DFT results

Calculations on ordered In0.5Al0.5Ag3 in P-6m2 with HSE06 yield a mean density of states in a window of roughly ±0.2 eV centred on EF of 0.293 states/eV per atom.

With LDA, we obtain for BaCaAu4Si4 in Cmmm a mean density of states in a window of roughly ±0.2 eV centred on EF of 0.355 states/eV per atom.

Calculations on SnGe2 in P-3m1 with PBEsol yield a mean density of states in a window of roughly ±0.2 eV centred on EF of 0.059 states/eV per atom.

Calculations on LiCu2Sb2 in I4/mmm with r2SCAN yield a mean density of states in a window of roughly ±0.2 eV centred on EF of 0.215 states/eV per atom.